Compound	Case	Method	Remark	Result
added Pd atom in a-Si3N4	q = +1 e, Fermi level in mid-gap, arithmetic mean over the global-minimum sites of the cells	r2SCAN	not checked against measurements; a learned potential made the glass; the guest binds to a flaw of the glass in some cells	solution energy (against bulk Pd) 2.12 eV; solution energy (against a free Pd atom) -1.97 eV
decomposition of adsorbed SiI3 to adsorbed SiI2 and adsorbed I on the silicon-terminated (10-11) face of hexagonal MoSi2	-	harmonic transition-state theory on RPBE//rev-vdW-DF2	the surface itself rearranges; an adsorbate has partly split; further bonds break past the saddle	log10 of the forward rate constant in s⁻¹ (200 °C) 12.1; log10 of the forward rate constant in s⁻¹ (300 °C) 12.2; log10 of the forward rate constant in s⁻¹ (400 °C) 12.3